When Cl substituting for O (next to 3 Ru) in Ru3IrO8 (R-3) (1 in 16) is calculated with GGA-PBE, the electronic density of states near the Fermi level (within about 0.4 eV) is 0.548 states/eV per atom.
We ran r²SCAN on WMoN2 (P63/mmc) (remark: doubtful: the average over energy may be far from the value at the Fermi level itself, and can even change the other way) and found that its electronic density of states near the Fermi level (within about 0.4 eV) is 0.358 states/eV per atom.
We ran GFN1-xTB (tight binding) on the point defect B_C in Si2CGe (R3m, no. 160) (substituted fraction x = 1/7) and found that its electronic density of states near the Fermi level (within about 0.4 eV) is 0.156 states/eV per atom.
When the point defect Sb_Se in MoTiSe2Te2 (P-6m2, no. 187) ((0001) biaxial strain ε∥ = -0.8% (ordered-cell indexing), 1 of 8 sublattice sites) is calculated with PBE+D3(BJ) (remark: doubtful: the average over energy may be far from the value at the Fermi level itself, and can even change the other way), the electronic density of states near the Fermi level (within about 0.4 eV) is 0.661 states/eV per atom.
When the point defect Li_Ni in Ni-Ag-Sn compound Ni2AgSn (Fm-3m, no. 225) (substituted fraction x = 1/16) is calculated with GGA-PBE, the electronic density of states near the Fermi level (within about 0.4 eV) is 0.563 states/eV per atom.
When Fe substituting for Ni in CoNi3Si8 (Pm-3m) (1 in 12) is calculated with GGA-PBEsol (remark: doubtful), the electronic density of states near the Fermi level (within about 0.4 eV) is 0.167 states/eV per atom.
We ran GGA-PBE on Bi substituting for Mo in a sheet of WMoTe4 (1 in 6) and found that its electronic density of states near the Fermi level (within about 0.4 eV) is 0.353 states/eV per atom.
When the point defect Pb_In (site 3 of 3) in La-Co-In compound La2CoIn8 (P4/mmm, no. 123) (12.5% Pb-doped) is calculated with SCAN, the electronic density of states near the Fermi level (within about 0.4 eV) is 0.490 states/eV per atom.